LC-ωPBE-D3(BJ)/SMD//B3LYP-D4 run on Si–Si oxidation by HO2⁻(aq) in silicon modeled as the SiF3-SiH3 cluster, 3 further explicit waters, etchant at 1 mol/L, multistep oxidation (remark: this method missed its lab check) finished: Gibbs energy of the fifth transition state relative to the separated reactants (Si-O forms, Si-Si breaks, O-O breaks and H transfer, 25 °C) = 7.1 kJ/mol, ΔG of the product complex vs. separated reactants (25 °C) = -597.4 kJ/mol
ωB97X-D3(BJ) run on gaseous SiFI3⁺, doublet, cation of: fluorotriiodosilane finished: largest ∠I–Si–I = 118 degrees
r2SCAN run on amorphous multicomponent oxide with In, Ga and Zn cations in a mole ratio of 1:1:4, Zn atom (neighbours O at 1.93, 1.94 and 2.12 Å; H at 1.64 Å; nearest metal Zn at 2.90 Å; 1.64 Å from the defect) at an O vacancy holding one H (charge +1; as H on metal; the missing O was bonded to 4 Zn; nearest metals Zn at 2.1 Å, Zn at 2.3 Å, Zn at 2.4 Å, Zn at 2.6 Å and Zn at 3.3 Å) (remark: not checked against measurements; a learned potential made the glass; includes a lasting rearrangement of the glass; without the cell's charged background, about 0.2 eV higher per unit of positive charge; with the core hole its sign may differ) finished: ΔEB(Zn 1s, initial state) with respect to the pristine-film Zn average = 0.69 eV, initial-state Zn 1s core-level binding energy shift relative to the same atom in the defect-free structure = 0.70 eV
HSE06 (partly with r2SCAN force constants) + T-matrix and Boltzmann transport run on c-Si, tantalum substitutional (TaSi), neutral, 1 unpaired electron, 1e20 defects/cm³, 300 K, relaxation-time approximation (remark: the same calculation in r2SCAN missed its lab check; leaves out scattering by the defect's spin or reorientation; rough, as its electronic state depends on the k-points) finished: frequency below which phonons carry 50% of the heat = 3.1 THz, phonon mean free path ℓ at which the normalised accumulated κ is 50% = 77 nm
PBE0-D3(BJ) run on the gas-phase reaction MnCp(CO)2(PF3) → MnCp(CO)(PF3) + CO (remark: this method missed its lab check; a ground state's spin is unsure) finished: ΔH_diss(298 K) of the bond = 211.7 kJ/mol, reaction entropy at a temperature of 298 K and a pressure of 1 bar = 181 J/(mol K)
DD-RSH-CAM run on hexagonal MoSi2, interstitial chromium (Cr_i) finished: nearest-neighbour distance dNN of Cr (neighbour: Si), charge 0 = 2.12 angstrom, nearest-neighbour distance dNN of Cr (neighbour: Si), charge -1 = 2.12 angstrom, nearest-neighbour distance dNN of Cr (neighbour: Si), charge -2 = 2.10 angstrom
B3LYP-D4/C-PCM run on first intermediate in the aqueous cleavage of the Si-N bond of Si(NH2)3-NHSiH3 (a cluster model of silicon nitride) by HF with H3PO4, 3 further explicit waters, etchant at 1 mol/L, its parts already together, associative path; at this point: adduct finished: Si–N distance to the leaving group = 1.716 angstrom, internuclear separation R(Si–F) of the new bond = 1.706 angstrom, entering group–reaction centre–leaving group bond angle = 92 degrees
DD-r2SCAN run on wurtzite GaN, molybdenum replacing gallium (MoGa), net spin 0 μB at charge +3 and 1 μB at charge +2 (remark: such values missed their lab check) finished: lattice relaxation energy in charge state +3, starting from the relaxed structure of charge state +2 = 0.64 eV, Huang–Rhys factor S for relaxation in charge state +3 from the geometry of charge state +2 = 11, 1D effective phonon energy ħΩ, charge +3, +3/+2 CCD = 52 meV, lattice relaxation energy in charge state +2, starting from the relaxed structure of charge state +3 = 0.65 eV, Huang–Rhys factor S for relaxation in charge state +2 from the geometry of charge state +3 = 11, 1D effective phonon energy ħΩ, charge +2, +3/+2 CCD = 52 meV
r2SCAN run on V_OH defect (one H inside an O vacancy) in a-In-Ga-Zn-O with In:Ga:Zn = 1:2:1, charge -1, with H bonded to In at 1.76 Å, Zn at 1.94 Å, and 2.67 Å from the nearest O (remark: a learned potential made the glass; this method's wavenumbers just missed their lab check) finished: largest harmonic wavenumber of the hydrogen vibrations = 1656 cm-1, Bader charge of the hydrogen atom = -0.39 e
rev-vdW-DF2 run on reaction of adsorbed cyclo[C(CHC)CCHCHCH] with adsorbed O to adsorbed cyclo[C(CHC)CCCHCH] and OH on Ru(0001) (remark: this method missed its lab check) finished: Ea relative to separately adsorbed reactants = 1.70 eV
transition-state theory on rev-vdW-DF2//r2SCAN+rVV10 (no better than guessing on published processes) run on clean NiAl(110) vs. a-SiO2 with 4.1 OH/nm², initial uptake of bis(cyclopentadienyl)ruthenium with no inhibitor, precursor at 10 Pa (remark: this method missed its lab check on sticking probabilities; first steps on ideal surfaces, not a film's selectivity; one patch of a glass that a learned potential made; the slab has a lower form; this approach missed its lab check on selectivity; uptake on NiAl(110) may be too high) finished: decades of uptake selectivity, NiAl(110) over SiO2, at 150 °C = 11.7, decades of uptake selectivity, NiAl(110) over SiO2, at 250 °C = 8.7, decades of uptake selectivity, NiAl(110) over SiO2, at 350 °C = 6.7
r2SCAN+rVV10 run on a free-standing (101) film of 10 cation layers cut from tetragonal (P42/nmc) Hf0.5Zr0.5O2, indexed on a 3.6 × 3.6 × 5.2 Å cell, Hf and Zr in alternate planes, bare (remark: not checked against measurements) finished: surface stress σs parallel to the 7.16 Å side of the cell (+ tensile, − compressive) = 5.76 N/m, surface stress component perpendicular to the 7.16 Å axis (positive in tension) = 4.93 N/m, magnitude of the surface shear stress along the 7.16 Å cell edge = 0.01 N/m
r2SCAN run on Mn at the Mo/β-Si3N4 coincidence phase boundary, (110) plane of Mo against (0001) plane of β-Si3N4, substituting on the most open Mo site, one solute atom per 1.05 nm², matched at 15:2 surface cells, rotated by 19.5°, Si3N4 strained by 3.6% and 1.5% (remark: not checked against measurements; an idealized interface, with no sites tried inside the Si3N4) finished: segregation energy ΔE_seg from a bulk Mo substitutional site (negative if bound) = -0.51 eV
rev-vdW-DF2 run on reaction WCl5* + H* → WCl4* + HCl* on the W(110) surface (remark: this method missed its lab check; the barrier may be far too high, as the path may not begin at the reactant's lowest pose; only an estimate, as no saddle converged) finished: Ea relative to separately adsorbed reactants = 2.32 eV
HSE06 ΔSCF on r2SCAN geometries run on a-InGaZnO4 obtained at a quenching rate of 3 K ps⁻¹, In atom (neighbours O at 2.04, 2.11, 2.16 and 2.24 Å; H at 1.78 Å; nearest metal In at 3.09 Å; 1.78 Å from the defect) at interstitial H (charge -1; as H on metal; nearest metals In at 1.8 Å, Ga at 1.9 Å, Ga at 2.5 Å, Ga at 2.8 Å and In at 3.8 Å) (remark: not checked against measurements; a learned potential made the glass; usually not the lowest form at this charge; includes a lasting rearrangement of the glass; without the cell's charged background, about 0.2 eV higher per unit of positive charge) finished: In 3d core-level shift (CLS) from the mean In binding energy in the pristine film = -0.11 eV
PBEsol run on pristine Co(0001), band of the antisymmetric deformation of CH3 bonded to C (2 modes per cell) at the reacting site after the step EtSH → SEt* + H* (EtSH dissociates at a bond to H), 0.8 nm² cell (remark: not checked against measurements; the product may have lower forms) finished: IR intensity per cell from the dynamic dipole normal to the surface = 2.8 km/mol
harmonic transition-state theory on RPBE//rev-vdW-DF2 run on dissociation of adsorbed cyclo[CH2CH2CH2CH2CH2CH2] into cyclo[CH2CH2CH2CH2CH2CH]* and H* on Cu(111) (remark: the reactant is unbound in this method, so this means little) finished: lg(k_fwd/s⁻¹) at 200 °C = -4.9, lg(k_fwd/s⁻¹) at 300 °C = -1.9, lg(k_fwd/s⁻¹) at 400 °C = 0.2
RPBE//rev-vdW-DF2 run on reaction CCHCHCCCHO* + O* → CCHCHCCCO* + OH* on the Ir(211) surface finished: Ea relative to separately adsorbed reactants = 1.74 eV
ωB97X-D3(BJ) run on gas-phase reaction Hf(CH3O)3Cp + SiH3NHSiH3 → Hf(N(SiH3)2)(CH3O)3 + CpH, second reactant: a molecular model of an imide bridge; surface modeled: silicon nitride finished: length of the reacting Hf–C bond in the first reactant = 2.51 angstrom, Mayer bond order in reactant 1 of the Hf–C bond involved in the reaction = 1.56, first reactant's Hirshfeld charge on hafnium = 0.73 e, r(H-N) for the reacting bond of reactant 2 = 1.01 angstrom, Mayer bond order of the reacting H-N bond in the second reactant = 0.91
rev-vdW-DF2 run on surface reaction CH3CNCH3_ads → CH3NCCH2_ads + H_ads on Al3Sc(111), Al/Sc termination (remark: not checked against measurements) finished: reaction energy relative to isolated adsorbed species, without coadsorbate interactions = 0.04 eV
HSE06-D3(BJ)//r2SCAN+rVV10 run on β-Si3N4(0001) with 6.0 OH and 6.0 NH per nm², carrying the product of O-H* + Ru(tmm)(CO)3 → O-Ru(CO)3(tmm·H)*, reaction Ru(CO)3(tmm·H)* + H2 → Ru(CO)2(tmm·H)(H2)* + CO, 1.50 nm² cell (remark: not checked against measurements; the slab has a lower form) finished: reaction energy from the separated reactants to the adsorbed products = 0.52 eV, reaction energy from the separated reactants to the separated products = 0.69 eV, reaction energy for desorption of the gaseous product = 0.17 eV
RPBE//rev-vdW-DF2 run on elementary step SiClI3* + * → SiI3* + Cl* on TaSi2(10-12) with Si termination (remark: not checked against measurements) finished: reaction energy relative to isolated adsorbed species, without coadsorbate interactions = -1.08 eV
RPBE//rev-vdW-DF2 run on reaction MoBr4* + Al* → MoBr3* + AlBr* on the Mo(110) surface (remark: close to its periodic image, so may depend on the cell's size; a reactant or product has no intact minimum; further bonds break past the saddle) finished: Ea relative to separately adsorbed reactants = 0.45 eV
r2SCAN run on amorphous multicomponent oxide with In, Ga and Zn cations in a mole ratio of 4:2:3, In atom (bonded to 6 O; 3.00 Å from the defect) at interstitial H (charge -1; as a hydroxyl; nearest metals In at 2.3 Å, Zn at 2.5 Å, In at 2.6 Å, Zn at 2.8 Å and In at 2.9 Å) (remark: not checked against measurements; a learned potential made the glass; metals trap two of the electrons, and in HSE06 such forms are almost never as stable as charge +1; includes a lasting rearrangement of the glass; without the cell's charged background, about 0.2 eV higher per unit of positive charge; with the core hole its sign may differ) finished: ΔEB(In 1s, initial state) with respect to the pristine-film In average = 0.03 eV, initial-state In 1s core-level binding energy shift relative to the same atom in the defect-free structure = 0.26 eV